First-principles data

DFT (r2SCAN) run on MgCu2-type TmPt₂ finished: Im ε_inter at ħω = 3 eV = 13, Im ε_inter at ħω = 5 eV = 5.9